| formula | symmetry | functional | remark | result |
|---|---|---|---|---|
| In3Zr4Hf2Mg3 | P-1, no. 2 | vdW-DF3-opt1 | - | density of states within about 0.4 eV of the Fermi level 0.840 states/eV per atom |
| CoZrSi | P4/nmm, no. 129 | HSE12s | - | density of states within about 0.4 eV of the Fermi level 0.437 states/eV per atom |
| YBC | P-6m2, no. 187 | GGA-PBEsol | - | density of states within about 0.4 eV of the Fermi level 0.127 states/eV per atom; highest zone-centre vibration of the computed cell 816.4 cm⁻¹ |
| lautite (CuAsS) | - | vdW-DF-cx | - | density of states within about 0.4 eV of the Fermi level 0.097 states/eV per atom |
| IrGeTe4 | P-1, no. 2 | GGA-PBEsol | - | density of states within about 0.4 eV of the Fermi level 0.439 states/eV per atom; highest zone-centre vibration of the computed cell 186.2 cm⁻¹ |
| ordered Ta2W0.5Mo0.5 | Amm2, no. 38 | r2SCAN+SOC | - | density of states within about 0.4 eV of the Fermi level 0.864 states/eV per atom; energy of mixing from W5Mo and Ta5Mo in the Cmmm structure -66.58 meV/atom |
| BaCa3ZnAg | Imm2 | r2SCAN+SOC | - | density of states within about 0.4 eV of the Fermi level 0.836 states/eV per atom |
| Sr3La3AlGa2Si3 | C2 | GGA-PBEsol | - | density of states within about 0.4 eV of the Fermi level 0.684 states/eV per atom |
| Co3LaB2 | P6/mmm, no. 191 | r2SCAN meta-GGA | - | density of states within about 0.4 eV of the Fermi level 0.552 states/eV per atom; highest zone-centre vibration of the computed cell 597.2 cm⁻¹ |
| NbMo4 | Fmmm | r2SCAN meta-GGA | - | density of states within about 0.4 eV of the Fermi level 0.505 states/eV per atom; highest zone-centre vibration of the computed cell 267.9 cm⁻¹ |
| Zr2Sc2SiGe3As4 | Fmm2, no. 42 | HSE12s | - | density of states within about 0.4 eV of the Fermi level 0.425 states/eV per atom; energy of mixing from ScZrGe2As2 and ScZrSi2As2 in the P4mm structure 2.934 meV/atom |
| WVZr4N6 | C2/m, no. 12 | GGA-PBEsol | not the ground state | density of states within about 0.4 eV of the Fermi level 0.435 states/eV per atom; spin polarisation near the Fermi level 15.66 %; largest spin moment on one atom 1.206 μB |